Pb8SeS3Te4 [I4/mmm] was studied in PBEsol (remark: doubtful: the cell and its end members may not have kept one structure), where its ΔE_mix vs. P4/mmm Pb2SeTe and P4/mmm Pb2STe equals -0.627 meV per atom.